{"formula": "rhodium aluminide", "sg": "No. 221", "case": "Re at the Rh position (ReRh)", "xc": "RPBE on r2SCAN geometries", "remark": "not checked against measurements", "solution energy (against bulk Re and bulk Rh) [eV]": 1.74}
{"formula": "hafnium carbide", "sg": "No. 225", "case": "bound F–vacancy pair, with the vacancy on the Hf site,, V_Hf-trapped F, 5 Hf/1 C coordination, host C relaxed away from lattice sites, V_Hf formation counted, referenced to F₂(g) and pure Hf", "xc": "r2SCAN", "remark": "not checked against measurements", "solution energy (without zero-point energy) [eV]": 3.69, "solution energy (with zero-point energy) [eV]": 3.71}
{"formula": "Ta atom dissolved interstitially in amorphous In₂O₃", "case": "net charge +5, Fermi energy at midgap, cell average over ground-state sites", "xc": "PBEsol on r2SCAN geometries", "remark": "not checked against measurements; a learned potential made the glass", "solution energy (against bulk Ta) [eV]": -9.54, "solution energy (against a free Ta atom) [eV]": -18.47}
{"formula": "Ru atom dissolved interstitially in amorphous TeO₂", "case": "net charge -1, Fermi energy at midgap, cell average over ground-state sites", "xc": "DD-PBE0 on r2SCAN geometries", "remark": "not checked against measurements; a learned potential made the glass", "solution energy (against a free Ru atom) [eV]": -3.66}